## gas-phase reaction SiI3CH2CHCH2 → SiI2CHCHCH2 + HI
RPBE//PBE0-D3(BJ) results
remark: the same calculation in ωB97M-V missed its lab check on main-group barriers
activation enthalpy ΔH‡ at 298 K, one step: 239.0 kJ/mol

## polar orthorhombic (Pca21) HfO₂ with Sn on 6.25% of the cation sites, (111) film with εxx = εyy = -2% in the film plane, one quasirandom Hf₃₀Sn₂O₆₄ supercell, monodomain, index 1 for the long axis, index 3 for the polarization direction relative to fluorite
DFT (LDA) results
remark: not checked against measurements
effective thin-film piezoelectric coefficient d33,f (substrate-clamped, along the surface normal): -2.21 pm/V

## gas-phase reaction GaH2(NHtBu) → GaH + tBuNH2
transition-state theory on ωB97M(2)//PBE0-D3(BJ) results
remark: not checked against measurements
log10 of the high-pressure-limit rate constant in s⁻¹ at 200 °C: -14.4
log10 of the high-pressure-limit rate constant in s⁻¹ at 300 °C: -9.5
log10 of the high-pressure-limit rate constant in s⁻¹ at 400 °C: -6.1

## amorphous In-Zn-O with In:Zn = 1:3, O atom (bonded to 1 In and 3 Zn; 2.87 Å from the defect) at interstitial H (charge +1; as a hydroxyl; nearest metals Zn at 2.4 Å, Zn at 2.4 Å, Zn at 2.4 Å, In at 2.5 Å and In at 2.7 Å)
DFT (r2SCAN) results
remark: such values missed their lab check; a learned potential made the glass
¹⁷O NMR quadrupolar coupling parameter C_Q: -2.63 MHz
η (EFG): 0.61

## Si dangling bond bonded to two C atoms and one N atom near the interface between nitrided SiO₂ and 4H-SiC(112̄0), 0.7 Å on the 4H-SiC side of interface 2
HISS results
remark: one site in one model; the same calculation in HSE06 failed its lab check
defect level (+1/0) above EV of 4H-SiC: 1.66 eV
defect level (0/-1) above EV of 4H-SiC: 3.23 eV

## gaseous ZrMeF2, name: difluoro(methyl)zirconium
ωB97M-V//ωB97X-D3(BJ) results
remark: not checked against measurements
vertical ionization potential: 7.56 eV
adiabatic ionization potential: 7.25 eV
EA (vertical): 0.71 eV
adiabatic electron affinity Eea: 0.80 eV
vertical electron detachment energy of the anion: 0.83 eV

## non-crystalline Si₃N₄ with surface concentrations [NH₂] = 4.3 nm⁻² and [NH] = 4.3 nm⁻², etch step (*N)3Si(NH2) + HCl(g) → (*N)3SiCl + NH3(g) (HCl replacing NH2), Si site with initial Si-N bond lengths of 1.72, 1.75, 1.77 and 1.77 Å, cleavage of the 1.72 Å bond, 1.16 nm² surface cell
r²SCAN+rVV10 results
remark: one patch of a glass that a learned potential made; one site of one small amorphous model; the saddle covers only a later part of the step; the surface is metastable, as it has a lower form
Δμ⊥ per cell (initial surface → TS, outward positive): -0.12 e Å
Hirshfeld charge of the reacting Si in the TS: 0.49 e
Hirshfeld charge of the reacting N in the TS: -0.22 e
Hirshfeld charge of the reacting Cl in the TS: -0.19 e
Hirshfeld charge of the reacting H in the TS: 0.10 e

## gas-phase dissociative electron attachment e⁻ + AlMe2(OtBu) → AlMe2 + OtBu⁻
B2GP-PLYP-D3(BJ)//ωB97X-D3(BJ) results
remark: not checked against measurements
thermodynamic threshold (T = 0 K): 3.30 eV